A Ga atom (with a share of the trapped electrons; neighbours O at 1.90, 1.90 and 1.91 Å; nearest metal Ga at 2.39 Å; 2.25 Å from the defect) at an O vacancy holding one H (charge -1; as H on metal; the missing O was bonded to 3 Ga; nearest metals Ga at 1.9 Å, Ga at 2.2 Å, Ga at 2.5 Å, Ga at 2.5 Å and Ga at 2.9 Å) in amorphous In-Ga oxide (In:Ga = 1:2) was studied in LAK on r2SCAN geometries (remark: such values missed their lab check; a learned potential made the glass; metals trap two of the electrons, and in HSE06 such forms are almost never as stable as charge +1; includes a lasting rearrangement of the glass), where its quadrupole coupling C_Q of ⁷¹Ga equals -22.3 MHz and its field-gradient asymmetry η equals 0.31. A Ga atom (bonded to 4 O; 2.35 Å from the defect) at an O vacancy holding two H (charge +2; as one H on metal and a hydroxyl; the missing O was bonded to 3 Ga; nearest metals Ga at 1.8 Å, Ga at 1.8 Å, Ga at 2.5 Å, Ga at 3.3 Å and Ga at 3.4 Å) in amorphous Ga-Zn oxide (Ga:Zn = 5:1) was studied in HSE06 on r2SCAN geometries (remark: such values missed their lab check; a learned potential made the glass), where its quadrupole coupling C_Q of ⁷¹Ga equals 20.1 MHz. A Ga atom (bonded to 4 O; 3.74 Å from the defect) at an O vacancy (charge +2; the missing O was bonded to 2 Ga and 1 Zn; nearest metals Ga at 2.0 Å, Zn at 2.5 Å, Zn at 3.1 Å, Ga at 3.2 Å and Zn at 3.4 Å) in amorphous multicomponent oxide with In, Ga and Zn cations in a mole ratio of 1:3:6 was studied in HSE06 on r2SCAN geometries (remark: such values missed their lab check; a learned potential made the glass; includes a lasting rearrangement of the glass), where its quadrupole coupling C_Q of ⁷¹Ga equals -14.1 MHz. Within HSE06 on r2SCAN geometries, a Ga atom (bonded to 5 O; 3.48 Å from the defect) at interstitial H (charge +1; as a hydroxyl; nearest metals Ga at 2.3 Å, Ga at 2.4 Å, Ga at 2.7 Å, Ga at 3.0 Å and Ga at 3.0 Å) in amorphous multicomponent oxide with In, Ga and Zn cations in a mole ratio of 1:4:1 (remark: such values missed their lab check; a learned potential made the glass) is found to have a quadrupole coupling C_Q of ⁷¹Ga of -11.1 MHz. A Ga atom (bonded to 4 O; 2.82 Å from the defect) at an O vacancy holding one H (charge +1; as H on metal; the missing O was bonded to 1 In and 2 Ga; nearest metals Ga at 1.9 Å, In at 2.3 Å, Ga at 2.8 Å, In at 3.5 Å and In at 3.6 Å) in amorphous In-Ga oxide (In:Ga = 1:1) was studied in LAK on r2SCAN geometries (remark: such values missed their lab check; a learned potential made the glass), where its quadrupole coupling C_Q of ⁷¹Ga equals 23.0 MHz. Within HSE06 on r2SCAN geometries, a Ga atom (bonded to 4 O; 3.77 Å from the defect) at an O vacancy (charge 0; the missing O was bonded to 1 Ga and 2 Zn; nearest metals Zn at 1.3 Å, Ga at 1.6 Å, Zn at 1.7 Å, Zn at 3.4 Å and Ga at 3.5 Å) in amorphous Ga-Zn oxide (Ga:Zn = 1:2) (remark: such values missed their lab check; a learned potential made the glass; the sign means little, as η is near 1) is found to have a quadrupole coupling C_Q of ⁷¹Ga of 10.7 MHz. A Ga atom (bonded to 4 O; 2.98 Å from the defect) at interstitial H (charge -1; as H on metal; nearest metals Zn at 1.6 Å, Ga at 1.9 Å, Ga at 3.0 Å, Ga at 3.1 Å and Ga at 3.2 Å) in amorphous multicomponent oxide with In, Ga and Zn cations in a mole ratio of 1:2:1 was studied in HSE06 on r2SCAN geometries (remark: such values missed their lab check; a learned potential made the glass; usually not the lowest form at this charge), where its quadrupole coupling C_Q of ⁷¹Ga equals 18.6 MHz. Within r2SCAN, a Ga atom (bonded to 5 O at 1.87 to 2.13 Å) in amorphous In-Ga oxide (In:Ga = 1:5) (defect-free, quenched sample 3) (remark: such values missed their lab check; a learned potential made the glass) is found to have a quadrupole coupling C_Q of ⁷¹Ga of -17.6 MHz and a field-gradient asymmetry η of 0.74.